DFT results

Crystal & Symmetry & System & Theory & Remark & Result \\
\hline
C$_{3}$Cr$_{2}$N$_{3}$Ti$_{4}$ & P3m1 & neutral Cr on the Ti site (site 4 of 4), periodic cell with 48 atoms & r²SCAN & - & electronic density of states near the Fermi level (within about 0.4 eV) 0.272 states/eV per atom; spin polarization near E$_{F}$ 6.47 %; total spin magnetic moment of the cell 21.9 Bohr magnetons; maximum local spin moment 2.463 Bohr magnetons \\
Zr7CN6 & C2/m & - & r2SCAN+SOC & - & electronic density of states near the Fermi level (within about 0.4 eV) 0.307 states/eV per atom \\
ordered In$_{0.6}$Al$_{0.4}$P$_{0.4}$As$_{0.6}$ & Imm2 & neutral As on the Al site (next to 4 As), periodic cell with 30 atoms & HSE06 & - & calculated largest spacing between adjacent energy levels near the Fermi level 0.567 eV; calculated HOMO-LUMO gap 0.567 eV \\
BaAgF5 & P-1 & (100) surface, 8.3 Å film & r²SCAN & - & ionisation energy 7.00 eV \\
Pb6Se5 & C2/m & - & r²SCAN & - & minimum interatomic distance 3.037 Å \\
AgP2BiSe6 & R-3 & sheet, 1 layer & r2SCAN+D3(BJ) & doubtful & CBM depth below vacuum 3.97 eV \\
ordered InP$_{0.75}$Sb$_{0.25}$ & Pmm2 & substitutional Pb on the In site (next to 2 P and 2 Sb), 1 out of 16 & LDA & doubtful: it includes the strain energy of another functional's geometry & energy of substitution 1.24 eV \\
barium lanthanum sulfide (BaLa$_{2}$S$_{4}$) & Cmcm & neutral interstitial F atom, periodic cell with 28 atoms & WC & doubtful & total spin magnetic moment of the cell 0.005 Bohr magnetons; maximum local spin moment 0.001 Bohr magnetons \\
ordered In$_{0.125}$Ga$_{0.875}$Te$_{0.25}$Se$_{0.75}$ & P1 & substitutional S on the Te site (next to 1 Ga and 2 In), 1 out of 4 & GW (G0W0 from PBE) & - & calculated largest spacing between adjacent energy levels near the Fermi level 1.146 eV; calculated HOMO-LUMO gap 1.146 eV \\
ThRuSi3 & I4mm & Ge substituting for Si (4-fold site), 1 in 15 & HSE06 & - & electronic density of states near the Fermi level (within about 0.4 eV) 0.279 states/eV per atom \\
Y3AlN & Cmcm & (110) surface, 6.8 Å film & r²SCAN & - & E$_{surf}$ 1.13 J/m^2 \\
6H-CSi & P6$_{3}$mc & substitutional Mg on the Si site (site 3 of 3), 1 out of 24 & r2SCAN+D3(BJ) & - & energy of substitution 4.28 eV \\
magnesium lanthanum cobalt carbide (MgLa$_{2}$CoC) & P4/mmm & substitutional B on the C site, 1 out of 6 & BEEF-vdW & doubtful: it includes the strain energy of another functional's geometry & energy of substitution 0.45 eV \\
yttrium scandium tin oxide (Y$_{2}$Sc$_{4}$Sn$_{3}$O$_{2}$) & I4/mmm & (101) surface plane, film 12.8 angstroms in thickness & HISS & - & electronic density of states near the Fermi level (within about 0.2 eV) 0.352 states/eV per atom \\
Y3Sc7 & - & (100) film, about 8 Å thick ({110} on the underlying cubic axes) & rMS-RPBEl & - & work function Φ 2.96 eV \\
(100) intermetallic La$_{3}$Pt$_{3}$Ni surface & Imm2 & film 4.0 angstroms in thickness & PET-OMat-S (machine-learned potential) & - & E$_{surf}$ 0.84 J/m^2 \\
calcium niobium oxide (CaNbO$_{3}$) & R3c & - & BEEF-vdW & doubtful: it includes the strain energy of another functional's geometry & ΔH$_{f}$ -2.85 eV/atom \\
manganese iron boride (MnFeB$_{2}$) & Amm2 & (010) surface plane, film 4.3 angstroms in thickness & PBEsol & - & electronic density of states near the Fermi level (within about 0.2 eV) 0.802 states/eV per atom; spin polarization near E$_{F}$ -35.33 %; maximum local spin moment 2.578 Bohr magnetons \\
hafnium tin oxide (HfSnO$_{4}$) & Pmmm & neutral Hf vacancy (site 2 of 2), pure-element reservoirs, 24-atom supercell & MACE-MPA-0+D3(BJ) (machine-learned potential) & doubtful & defect formation enthalpy ΔH$_{f}$ 16.58 eV \\
ytterbium bromide (YbBr$_{2}$) & Pnnm & (010) surface plane, film 13.5 angstroms in thickness & r²SCAN & 4f levels left out & CBM depth below vacuum 2.54 eV \\
scandium aluminum nitride (Sc$_{6}$Al$_{2}$N) & Fm$\bar{3}$m & substitutional Pb on the Al site, 1 out of 8 & PBEsol & - & electronic density of states near the Fermi level (within about 0.4 eV) 0.840 states/eV per atom \\
ordered Sn$_{0.25}$Si$_{0.75}$O$_{2}$ & C2 & neutral Si vacancy (site 1 of 2), periodic cell with 24 atoms & r2SCAN+rVV10 & - & calculated largest spacing between adjacent energy levels near the Fermi level 1.999 eV; calculated HOMO-LUMO gap 1.201 eV \\
platinum tin antimonide (Pt$_{5}$SnSb) & P4/mmm & substitutional Si on the Sb site, 1 out of 4 & LDA & - & energy of substitution -1.08 eV \\
Ga4N3As & Cm & Pb substituting for Ga (next to 3 N), 1 in 16 & OFR2 & - & electronic density of states near the Fermi level (within about 0.4 eV) 0.098 states/eV per atom \\